DFT results

Compound  Symmetry  Functional  Result
Mg(NO3)2  P-3m1  r2SCAN+rVV10  mh (∥ ab) 1.6 m0; m*h,∥c 9.5 m0
Ga₂CaP₂  P6₃/mmc  r2SCAN  mh (∥ ab) 0.40 m0; m*h,∥c 0.097 m0
LaBaKBr₆  P3̄1c  r2SCAN+rVV10  mh (∥ ab) 9.6 m0; m*h,∥c 1.9 m0
CaLa2CoO6  P-1  r2SCAN+U  hole effective mass mh* at 11° from [010] 1.6 m0; mh* at 20° from [011̄] 4.0 m0; effective hole mass mh along the reciprocal axis a* 16 m0
K2MgMo2O8·2H2O  P-1  r2SCAN  m* of holes at 14° from the a-axis 5.3 m0; mh* at 16° from [111] 9.7 m0; mh* at 2° from [011̄] 40 m0
TiIBr  Pmn21  r2SCAN+U+rVV10  mh* along b 4.3 m0; hole effective mass along [100] 4.5 m0
SrNa₄As₂  R3̄m  r2SCAN+rVV10  mh (∥ ab) 2.0 m0; m*h,∥c 0.33 m0
FrUSbO6  Imma  r2SCAN  hole effective mass along [100] 1.3 m0; mh* along b 1.9 m0; m*h,∥c 2.1 m0